Calculated properties

Calculations on the (001) facet of SrPtZn in Cmcm with r²SCAN yield a γ_surf of 0.7 J m⁻².
With r²SCAN, we obtain for L21 Co2VSi a √⟨v_F²⟩ of 2.78 10⁵ m/s, a plasma frequency along the a axis of 3.48 eV, an unscreened plasma frequency along b of 3.48 eV and a plasma frequency for light polarized along c of 3.48 eV.
Calculations on the (110) surface of Ba2U2O7 in Imma with r²SCAN yield a γ_surf of 0.8 J m⁻².
Calculations on Cu2GaAlSeS3 in P1 with HSE yield a theoretical energy band gap of 2.4 eV.
Calculations on the neutral N vacancy (V_N) in wurtzite-derived Zn3WN4 (N-rich) with r²SCAN yield a defect formation energy of 3.4 eV.
With r²SCAN, we obtain for the (001) facet of Ca2ZnGe2O7 in P-421m (remark: about 3.4 eV more on a face of like energy; a learned potential puts a cut that couldn't be used 0.15 J/m² lower; the crystal distorts in a learned potential) a semi-local DFT electron affinity (EA) of 0.29 eV and an ionization potential (semilocal DFT) of 3.98 eV.
With r²SCAN, we obtain for the (20-23) surface of V2InN in P63/mmc a γ_surf of 1.6 J m⁻².
Calculations on the (101) facet of PrRhAl in Pnma with RPBE yield a DFT-RPBE adsorption energy E_ads of H of -0.462 eV, a CO adsorption energy (RPBE) of -1.53 eV and a RPBE adsorption energy of H relative to that of CO of 1.07 eV.